DFT results

ZnSnF6 (zinc hexafluorostannate) (#148), (10-10) surface, 7.6 Å thick film; DFT (r2SCAN); ionization potential: 8.84 eV
monoclinic sodium metathioantimonite (#15), (001) surface, 14.2 Å thick film; PBEsol+D3; ionization potential: 4.63 eV
InMgBr3 (#62), (010) surface, 5.9 Å thick film; AM05; ionization potential: 6.02 eV
H3OBr (#160), two-dimensional (2D) nanosheet, 1-layer slab; r2SCAN+rVV10 (remark: doubtful); ionization potential: 8.10 eV
Cs2TiF6 (cesium hexafluorotitanate(IV)) (#225), (110) surface, 6.4 Å thick film; hybrid DFT (HSE06); ionization potential: 9.61 eV
ordered InSe0.5S0.5 (#186), two-dimensional (2D) nanosheet, 4L; r2SCAN+D3(BJ); ionization potential: 5.82 eV
Cs2Ga2As2O (C2/m), (110) surface, 11.4 Å film; DFT-LDA; ionization potential: 3.04 eV
TlAgI2 (#140), (100) surface, 8.2 Å thick film; hybrid DFT (HSE06); ionization potential: 6.56 eV
ordered Sb2Se1.5Te1.5, neutral Te vacancy defect (site 1 of 3) in a sheet, 20 atoms/cell; DFT (r2SCAN) (remark: doubtful); ionization potential: 5.14 eV
TaLa2N3O (#71), (100) surface, 7.9 Å thick film; DFT (r2SCAN); ionization potential: 3.03 eV
double perovskite Ba2NaO6I, (110) surface, 11.7 Å thick film; DFT (PBEsol); ionization potential: 5.70 eV
AgYSrSSe2 (#63), (110) surface, 3.9 Å thick film; HSE03; ionization potential: 5.10 eV
Al2B4N5P (#146), two-dimensional (2D) nanosheet, 2L; r2SCAN+D3(BJ) (remark: doubtful); ionization potential: 5.55 eV
SnNaF2Br (#11), (010) surface, 6.1 Å thick film; MVS; ionization potential: 5.77 eV
GaRbP (#12), (010) surface, 7.9 Å thick film; hybrid DFT (HSE06); ionization potential: 2.57 eV
CrPS3Te (#12), two-dimensional (2D) nanosheet, 1-layer slab; mTASK; ionization potential: 6.15 eV